Computed values

Compound	Space group	Case	Theory	Work function Φ [eV]
rhombohedral PtGaAl	R-3m	(0001) surface plane	r²SCAN	4.45
hexagonal Ti2CuBe3	P63/mmc	(11-22) surface plane	r²SCAN	4.15